Within PBE0-D3(BJ)/SMD//B3LYP-D4, water-induced Ge–O bond scission in aqueous Ge(OH)3-OGe(OH)3 (a molecular model of GeO2) (neat H₂O, 2 added explicit H₂O, associative route other than the lowest-lying one located) (remark: this method missed its lab check) is found to have an effective activation Gibbs energy at 25 °C (maximum rise above the lowest preceding minimum, reactants included) of 54.5 kJ mol⁻¹.
Within RPBE + harmonic transition-state theory on rescaled r2SCAN geometries and vibrations, B_i migration in NbAl3 (niobium trialuminide) [I4/mmm, no. 139] (direction of lowest diffusivity, approximately isotropic) (remark: not checked against measurements) is found to have a log₁₀[D(100 °C)/(m² s⁻¹)] of -35.2, a log₁₀[D(400 °C)/(m² s⁻¹)] of -21.8, a log₁₀[D(800 °C)/(m² s⁻¹)] of -15.7, an activation energy for diffusion from the Arrhenius slope at 400 °C of 2.17 eV and a log₁₀[D₀/(m² s⁻¹)] at 400 °C of -5.6.
Within HSE06, Pd_Al in ordered AlSb0.75As0.25 [P-43m, no. 215] (ordered phase of the alloy) (remark: spin-orbit coupling matters here, and is left out; less sure for a partly filled d or f shell; a charge may not be stable) is found to have a double acceptor level (-/2-) above Ev of 1.29 eV and a double acceptor level (-/2-) below Ec of 0.14 eV.
The band of the twist of CH2 bonded to C and two Ru (one mode per cell) at the reacting site after the step Et* → CH2=CH2* + H* (earlier: Et is adsorbed alone) on bare Ru(0001) (1.0 nm² cell) was studied in r2SCAN+rVV10 (remark: the product may have lower forms), where its weight of the assigned motion in the band equals 78 %.
a-In-Zn-O (cation ratio In:Zn = 1:1) (defects: none) was studied in LAK on r2SCAN geometries (remark: such values missed their lab check; a learned potential made the glass), where its ensemble average of the mean ¹⁷O C_Q magnitude over 7 quenched structures equals 2.49 MHz, its mean absolute C_Q(¹⁷O), min. of 7 quenched samples equals 2.36 MHz, its maximum over 7 quenched structures of the average absolute quadrupolar coupling C_Q for ¹⁷O equals 2.71 MHz, its 1σ variation of the mean ¹⁷O C_Q magnitude across 7 quenched samples equals 0.12 MHz, its mean size of the quadrupole coupling C_Q of ⁶⁷Zn, mean over 7 quenched samples equals 21.6 MHz and its mean size of the quadrupole coupling C_Q of ⁶⁷Zn, lowest of 7 quenched samples equals 19.3 MHz.
Within HSE06 ΔSCF on r2SCAN+rVV10 geometries, an F atom (bonded to Zr of the surface) of the adsorbed product of the step WF5* → WF4* + F* (earlier: WF6 dissociates at its bond to F) on bare m-ZrO2(-111) surface (coverage = 0.75/nm2) (remark: its lab check passed, but had no case like this; the product may have lower forms) is found to have a F 1s binding energy (referenced to the vacuum level of the adsorbate-free surface, calibrated to one measured line) of 688.66 eV.
Within PBEsol ΔSCF on r2SCAN geometries, an added O atom (bonded to 6 Ti at 2.15 to 2.48 Å; 4.4 Å into the electrode from the electrode's outer plane) at O on N's site (4.4 Å into the electrode from the electrode's outer plane) in a stack of monoclinic HfO2(010) between TiN(001) electrodes with 7.5 more O per nm² (remark: atoms' shifts narrowly missed their lab check; one small model of the interface) is found to have an O 1s core-electron binding energy (CEBE) from the Fermi level, with one-line calibration to experiment of 530.90 eV.
Within PBEsol on HSE06 geometries, Cr_Ti in tetragonal strontium titanium trioxide [I4/mcm, no. 140] (charge -1, spin 3/2, about C1 symmetry, nucleus: Ti with 6 O at 1.86 to 2.05 Å, 3.84 Å from the atom with the most spin, mean of 3 alike) (remark: some of the distortion may be the host's own; its structure isn't quite that of the measured centre) is found to have a spin density integrated over the atom's Voronoi cell of 0.033 electrons.
Within HSE06 on r2SCAN geometries, an O atom (neighbours Ga at 1.94 Å (which has 5 O), Ga at 1.98 Å (5 O), Zn at 1.99 Å (4 O), Zn at 2.48 Å (4 O); 2.53 Å from the defect) at an O vacancy (charge 0; the missing O was bonded to 1 In and 2 Zn; nearest metals Zn at 1.6 Å, In at 1.6 Å, Zn at 1.9 Å, Ga at 3.4 Å and Ga at 3.6 Å) in amorphous In-Ga-Zn-O (In:Ga:Zn = 1:2:1) (remark: such values missed their lab check; a learned potential made the glass) is found to have a ¹⁷O NMR quadrupolar coupling parameter C_Q of 5.54 MHz and a quadrupolar asymmetry parameter ηQ of 0.39.
The band of the antisymmetric Hf-Cl stretch of Cl bonded to Hf (one mode per cell) at the reacting site after the step HfCl4 → HfCl3* + Cl* on bare (001) surface of monoclinic WO3 (cell area 1.1 nm²) was studied in rev-vdW-DF2 (remark: the product may have lower forms), where its mean length of the bonds involved in the stretch equals 2.308 Å.
Within HSE06, the Cl_O–Si_Al center in α-aluminum(III) oxide (ground-state configuration in each charge state) (remark: the pair may not be bound; its two charges lie on unlike sites or axes; not checked against measurements) is found to have an ε(+2/0) − E_VBM at ΔV/V = -1.5% (hydrostatic) of 6.211 eV, an ε(+2/0) − E_VBM at ΔV/V = +1.5% (hydrostatic) of 6.002 eV, a (+2/0) charge transition level above the VBM at -2% biaxial strain in the (001) plane of 6.303 eV, a (+2/0) charge transition level above the VBM at +2% biaxial strain in the (001) plane of 5.672 eV, a thermodynamic transition level (+2/0) relative to the valence band maximum, uniaxial stress along [100] giving -1% strain, energetically preferred orientation of 6.134 eV and a thermodynamic transition level (+2/0) relative to the valence band maximum, uniaxial stress along [100] giving +1% strain, energetically preferred orientation of 6.021 eV.
Within DD-RSH-CAM, Li_Hf in ordered Hf0.5Zr0.5O2 [P2_1, no. 4] (ordered phase of the alloy) (remark: a further charge may be stable) is found to have a most positive thermodynamically stable charge state of 1 e and a lowest thermodynamically stable charge state of -3 e.
InP (indium monophosphide) [P6_3mc, no. 186] (B4 structure, tensile axis ∥ [2-1-10], uniaxial stress state) was studied in RPBE, where its tensile Cauchy stress σ at a strain of 15% equals 8.09 GPa, its tensile Cauchy stress σ at a strain of 17.5% equals 8.68 GPa, its tensile Cauchy stress σ at a strain of 20% equals 9.12 GPa, its tensile Cauchy stress σ at a strain of 22.5% equals 9.43 GPa, its tensile Cauchy stress σ at a strain of 25% equals 9.65 GPa and its tensile Cauchy stress σ at a strain of 27.5% equals 9.76 GPa.
the CH3OH adsorbate on Ir(111) precovered with acetylacetonate (acac) at an areal density of 1.9 nm⁻² (1.61 nm² cell, acac: acetylacetonate) was studied in rev-vdW-DF2, where its Bader charge on the adsorbate (net) equals 0.07 e, its Δφ on adsorption equals -0.22 eV and its top harmonic vibrational frequency of the adsorbed species equals 3028 cm^-1.
Within HSE06-D3(BJ)//r2SCAN+rVV10, the reaction O-H* + AlMe3 → O-AlMe2* + CH4 (first ligand exchange) on GaAs(110) with adsorbed OH (one per top Ga) and H (one per top As) (1.35 nm² surface cell) (remark: r2SCAN+rVV10 missed its lab check on barriers) is found to have a forward reaction barrier from the adsorbed state of 0.81 eV, a ΔE‡ measured from the infinitely separated reactants of -0.79 eV and a backward barrier from the adsorbed products of 2.09 eV.
Cr_Al in Ru2Al3 [I4/mmm, no. 139] (energetically preferred site among the inequivalent ones) was studied in RPBE on r2SCAN geometries (remark: not checked against measurements), where its solution energy of Cr relative to bulk Cr and bulk Al equals 1.50 eV.